DFT results

Within r2SCAN, an As4La5Se(010) slab (Immm, #71) (remark: on (010), nearest to As and La) is found to have a dissociation barrier of adsorbed NH3 (r2SCAN) of 1.34 eV, a DFT-r2SCAN reaction barrier for NH3 dissociation starting from the free molecule and clean surface of 0.51 eV, a final-state energy for NH3 dissociation onto adjacent sites (r2SCAN) of 0.46 eV and a NH3 dissociation TS energy (r2SCAN) of 0.509 eV.
Within r2SCAN, Ni4PtU (F-43m, #216) is found to have a bulk modulus B0 of 202 GPa.
Al2MoO6 (P4_2/mnm, #136) was studied in r2SCAN+rVV10, where its formation energy per atom equals -2.8 eV/atom.
Within r2SCAN+rVV10, a C6N6O3(10-2) slab (P2_1, #4) is found to have a surface formation energy of 0.1 J/m^2.
an Al4Ta2Zr(101) slab (I4/mmm, #139) was studied in RPA, on RPBE's structures, where its CO adsorption energy E_ads calculated within the random-phase approximation (RPA) equals -1.34 eV.
Al8CaMn4 (I4/mmm, #139) was studied in r2SCAN, where its magnetic moment per atom equals 0.0 μB/atom.
Within r2SCAN, CuLa2Sb4 (P-4m2, #115) is found to have a cell volume per atom of 28 A^3/atom.
An interstitial Cl atom (Cl_{i}) in Cd5Co2Hf4 (P2/m, #10) was studied in r2SCAN, where its relaxation volume Ω_rel of an interstitial chlorine atom equals 19.6 Å^3 and its change in total magnetization of the cell upon insertion of one Cl atom equals 0.00 Bohr magnetons.